Crystal & Space group & Functional & Remark & Result \\
\hline
orthorhombic Co1 Ru3 Si8 & Pmmm & MACE-MPA-0 (machine-learned potential) & doubtful: it relaxed to a cell whose proportions differ from the given one's by over 8% & polycrystalline shear modulus in the Voigt-Reuss-Hill approximation 55.60 GPa; E$_{Hill}$ 150.8 GPa; VRH Poisson's ratio 0.356; longitudinal sound velocity v$_{l}$ (polycrystalline) 6.640 km/s; polycrystalline shear wave velocity 3.139 km/s; elastic Debye temperature θ$_{D}$ 432.3 K \\
monoclinic Ge1 Pd1 Si1 V1 & Pm & PET-OMat-S (machine-learned potential) & - & polycrystalline shear modulus in the Voigt-Reuss-Hill approximation 61.84 GPa; E$_{Hill}$ 161.2 GPa \\